Simulation summary

Compound	System	Theory	Remark	Result
a-HfO2 (6.7 OH/nm²)	reaction [C4H9S]* + ZnEt2 → Et* + [C4H9S]ZnEt (ZnEt2 = diethylzinc) at a full inhibitor layer of butanethiol (bound by BuSH + OH* → C4H9S* + H2O; 3.3 per nm²), less one molecule per cell,, 1.19 nm² cell	HSE06-D3(BJ)//r²SCAN+rVV10	not checked against measurements; one patch of a glass that a learned potential made	transition-state energy relative to the separated reactants 0.17 eV; Ea from the adsorbed state 0.95 eV; ΔEr for forming the adsorbed products from the non-interacting reactants 0.11 eV; overall reaction energy, separated reactants to separated products 2.04 eV
bare Cu(111) slab	reaction AlHMe2 → AlMe2* + H* (AlHMe2 = hydridodimethylaluminium) at a full inhibitor layer of aniline (bound by aniline → C6H6N* + ½ H2; 5.4 per nm²), 1.48 nm² cell	r²SCAN+rVV10	not checked against measurements; a lower path may exist; an inhibitor lifts off the surface, over an unknown barrier; includes a rearrangement of the surface; the inhibitors move aside, over an unknown barrier; the top may be a constrained point on the way into the layer	transition-state energy relative to the separated reactants 0.28 eV
a-Si3N4 (F: 4.3 nm⁻², NH: 4.3 nm⁻²)	reaction RuCp2 → Ru(C5H5)* + C5H5* (opening one of the surface's Si-N bonds; RuCp2 = bis(cyclopentadienyl)ruthenium), 1.16 nm² cell, gas at 10 Pa	transition-state theory on ωB97M-V//r²SCAN+rVV10	r2SCAN+rVV10 missed its lab check on sticking probabilities; a higher saddle may lie on the way; crowded by its periodic images; its edge-sharing tetrahedra may be unusually reactive; one patch of a glass that a learned potential made; the saddle covers only part of the step; the slab has a lower form; with estimated vibrations	log10 k_fwd (k_fwd in s⁻¹, adsorbed reactant) at 250 °C -16.6
α-cristobalite SiO2(101) with 4.9 NH2 per nm²	reaction N-H* + Hf(MeCp)2Me(OMe) → N-Hf(MeCp)2(OMe)* + CH4 (Hf(MeCp)2Me(OMe) = methoxo(methyl)bis(methylcyclopentadienyl)hafnium), 1.63 nm² cell, gas at 10 Pa	transition-state theory on r²SCAN+rVV10	this method missed its lab check on sticking probabilities; the slab has a lower form; the surface is metastable, as it has a lower form; with estimated vibrations	log10 of the prefactor of the reaction from the adsorbed state in s⁻¹ at 250 °C 10.3; log10 k_fwd (k_fwd in s⁻¹, adsorbed reactant) at 250 °C -1.8